Simulation summary

compound	symmetry	system	functional	remark	result
Y2Sb	-	(001) film, about 8 Å thick, with Lu for the outermost Y	LDA+U	-	work function Φ 3.15 eV
V12Pt3As	Pmmm	-	r²SCAN+SOC	doubtful: the average over energy may be far from the value at the Fermi level itself, and can even change the other way	density of states within about 0.4 eV of the Fermi energy 1.030 states/eV per atom
VGa2O4	Imma	-	r2SCAN	-	density of states within about 0.4 eV of the Fermi energy 0.321 states/eV per atom; highest spin magnetic moment among all atomic sites 2.230 Bohr magnetons
HfZr3Se6Te2	Cm	Cl substitutional on Se (site 4 of 6), sublattice concentration 1/24	HLE16	-	computed widest band gap in the vicinity of the Fermi level 0.225 eV; computed HOMO-LUMO gap 0.000 eV